First-principles data

- CeHf2O6 (space group Pbcn, No. 60): PBE0 formation energy -3.6 eV/atom
- O6SnTa2 (space group P2_1/m, No. 11): r2SCAN formation energy -2.7 eV/atom
- Ge4Hf5 (space group P4_12_12, No. 92): r2SCAN formation energy -0.8 eV/atom
- In2O4Pd (space group Immm, No. 71): r²SCAN+rVV10 formation energy -1.4 eV/atom
- B18CrTi8 (space group P6/mmm, No. 191): r2SCAN formation energy -1.0 eV/atom
- CsInSn3Se2S6 (space group P-3m1): r²SCAN+rVV10 formation energy -0.7 eV/atom
- B2TaV (space group Cmcm, No. 63): PBEsol formation energy -0.9 eV/atom
- Ta2MoBSb (space group Cmcm): r²SCAN+rVV10 formation energy -0.4 eV/atom
- Ga2Mn5Si (space group I4/mmm, No. 139): r2SCAN formation energy -0.2 eV/atom
- γ′-Fe3NPt: r2SCAN formation energy -0.2 eV/atom
- HfZrN2IBr (space group P21/m): r2SCAN formation energy -1.8 eV/atom
- B15Nb3Pt5Ti4 (space group P3m1, No. 156): r2SCAN formation energy -0.8 eV/atom